{"formula": "Ca₃Cu₃Ga₈ intermetallic", "sg": "Immm, orthorhombic", "case": "(123) slab", "xc": "r2SCAN meta-GGA", "specific surface energy [J/m2]": 0.98}
{"formula": "Mg₂Zn₇ intermetallic", "sg": "R3̄m, rhombohedral", "case": "(011̄2) slab", "xc": "r2SCAN meta-GGA", "remark": "perhaps lowered by a distortion", "specific surface energy [J/m2]": 0.90}
{"formula": "Ni7GaSi16", "sg": "Fm-3m", "case": "(111) surface, no spin", "xc": "r2SCAN meta-GGA", "specific surface energy [J/m2]": 0.95}
{"formula": "kusachiite (copper bismuth oxide)", "case": "(102) slab", "xc": "r2SCAN+U", "specific surface energy [J/m2]": 0.63}
{"formula": "yttrium carbodiimide", "sg": "R3̄c, rhombohedral", "case": "(112̄0) slab", "xc": "r2SCAN meta-GGA", "specific surface energy [J/m2]": 0.68}
{"formula": "ordered Sn₀.₅Ge₀.₅Se", "sg": "Pmc2₁, orthorhombic", "case": "(110) slab", "xc": "r2SCAN+rVV10", "specific surface energy [J/m2]": 0.37}
{"formula": "PbBiVO₅ (lead bismuth vanadium oxide)", "sg": "C2/m, monoclinic", "case": "(111̄) slab", "xc": "r2SCAN meta-GGA", "specific surface energy [J/m2]": 0.32}
{"formula": "SrRh₃P₂ (strontium rhodium phosphide)", "sg": "C2/m, monoclinic", "case": "(113̄) slab", "xc": "DFT (PBEsol)", "specific surface energy [J/m2]": 1.33}
{"formula": "Zr₃GaO (zirconium gallium oxide)", "sg": "Cmcm, orthorhombic", "case": "(001) slab", "xc": "r2SCAN meta-GGA", "specific surface energy [J/m2]": 2.02}
{"formula": "Rh₂As (rhodium arsenide)", "sg": "Pnma, orthorhombic", "case": "(100) slab", "xc": "DFT (PBEsol)", "specific surface energy [J/m2]": 1.65}
{"formula": "Sr(SCN)2", "sg": "C2/c", "case": "(001) surface", "xc": "r2SCAN meta-GGA", "specific surface energy [J/m2]": 0.22}
{"formula": "TaFePt₂ intermetallic", "sg": "I4/mmm, tetragonal", "case": "(112) slab", "xc": "r2SCAN meta-GGA", "specific surface energy [J/m2]": 2.25}